Calculated properties

According to r²SCAN+rVV10, KNp2Cl8 (P-1) has a mean atomic volume of 25 Å³/atom.

At the r²SCAN+rVV10 level, K₄HgBr₆ (P4/mnc) shows an average Bader volume of K of 21.2 Å^3, an average Bader volume of Hg of 22.2 Å^3 and an average Bader volume of Br of 38.9 Å^3.